Simulation summary

Formula & Case & Method & Remark & Free-energy increase ΔG at 25 °C between the two states identified by ωB97M-V as setting the barrier [kJ mol⁻¹] \\
\hline
the aqueous cleavage of the In-O bond of In(OH)2(H2O)-OGa(OH)2(H2O) (a cluster model of an oxide of In, Ga, Zn or Sn, such as IGZO or ITO) by H2O2 (keeping its O-O bond) & 3 further explicit waters, etchant at 1 mol/L, a path on which the metal first binds the new group & B3LYP-D4/C-PCM & this method missed its lab check; the metal has fewer neighbors than in many solids, so may react far more easily than its film; the metal may hold too few waters; ωB97M-V's barriers on metals are below measured ones; forms with a further bridge, which can be much lower, were left out & 42.1 \\
oxidation by HO2⁻(aq) of the Si-C bond of the Si(OSiH3)(OH)2-CH3 cluster, a model of low-k organosilicate & explicit solvation by 3 extra waters, 1 molar etchant, oxidation in more than one elementary step & B3LYP-D4/C-PCM & this method missed its lab check & 122.7 \\
OH⁻ attack, with N(CH3)4⁺, on the Si-Si bond of Si(OH)-Si in water, at a corner site of a ten-atom Si cluster capped with H that models a Si(111) surface & microsolvated by 3 additional H2O, c(preassociated etchant) = 1 mol/L, direct path without an adduct & B3LYP-D4/C-PCM & this method missed its lab check; a lower path may exist & 83.2 \\
the aqueous cleavage of the Ge-Ge bond of GeH-Ge at a corner of a ten-atom cage cut from germanium and capped with H, as on a (111) face (a cluster model of germanium) by water & 3 further explicit waters, in pure water, direct path with no adduct & B3LYP-D4/C-PCM & this method missed its lab check; rough, as its top isn't a saddle; ωB97M-V's barriers for Ge and SiGe are far above those from measured etch rates & 170.4 \\
the aqueous cleavage of the Si-O bond of Si(OH)3-OTi(OH)3 (a cluster model of a silicate of Ti) by OH⁻ & 3 further explicit waters, etchant at 1 mol/L, associative path & B3LYP-D4/C-PCM & this method missed its lab check; the metal has fewer neighbors than in many solids, so may react far more easily than its film; the metal may hold too few waters; forms with a further bridge, which can be much lower, were left out & 80.5 \\
aqueous-phase scission of the Si-O linkage by HF2⁻ in the Si(CH3)(OH)2-OSiH3 cluster representing an organosilicate low-κ dielectric & extra explicit waters: 4, etchant: 1 M, mechanism: associative & B3LYP-D4/C-PCM & this method missed its lab check & 64.3 \\
rupture of the Sc-N linkage in the Sc(OH)F(H2O)-NHSc(OH)2(H2O) cluster (a model of ScN) by H2O2 with its O-O bond intact, in water & extra explicit waters: 3, etchant: 1 M, path: new group binds to the metal first & B3LYP-D4/C-PCM & this method missed its lab check; the metal has fewer neighbors than in many solids, so may react far more easily than its film; the metal may hold too few waters; ωB97M-V's barriers on metals are below measured ones; forms with a further bridge, which can be much lower, were left out & 54.4 \\
Ga–O scission by H3PO4(aq) in a cluster model of In, Ga, Zn or Sn oxide such as IGZO or ITO (Ga(OH)2(H2O)–OZn(OH)(H2O)2) & 3 extra explicit H2O, [etchant] = 1 M, direct route, no adduct & B3LYP-D4/C-PCM & this method missed its lab check; another path, with a much lower barrier, may be taken instead; the metal has fewer neighbors than in many solids, so may react far more easily than its film; the metal may hold too few waters; ωB97M-V's barriers on metals are below measured ones; forms with a further bridge, which can be much lower, were left out & 45.5 \\
Si(OH)-CH2 at a corner of Si4(CH2)6 (other corners bearing H, cluster model of SiC) + OH⁻ in water, Si-C bond cleavage & extra explicit waters: 3, etchant: 1 M, mechanism: associative & B3LYP-D4/C-PCM & this method missed its lab check & 143.5 \\
wet-etch scission of the Si-O bond in the silicon oxynitride cluster Si(NH2)3-OSiH3 by 2 × HF & extra explicit H2O: 3, etchant: 1 mol/L, preassociated, mechanism: associative & B3LYP-D4/C-PCM & this method missed its lab check; probably overstates the barrier, as another protonated group would leave first & 68.2 \\
Si(GeH3)3–GeH3 + H3O⁺(aq) (Si–Ge acid hydrolysis, SiGe cluster model) & 3 extra explicit H2O, [etchant] = 1 M, direct route, no adduct & B3LYP-D4/C-PCM & this method missed its lab check; probably too high, as the hydronium must stay beside the bond; ωB97M-V's barriers for Ge and SiGe are far above those from measured etch rates & 202.4 \\
the aqueous cleavage of the Ti-O bond of Ti(OSiH3)2(OH)-OSiH3 (a cluster model of a silicate of Ti) by HCl & 3 further explicit waters, etchant at 1 mol/L, its parts already together, a path on which the metal first binds the new group & B3LYP-D4/C-PCM & this method missed its lab check; the metal has fewer neighbors than in many solids, so may react far more easily than its film; the metal may hold too few waters; ωB97M-V's barriers on metals are below measured ones; forms with a further bridge, which can be much lower, were left out & 44.6 \\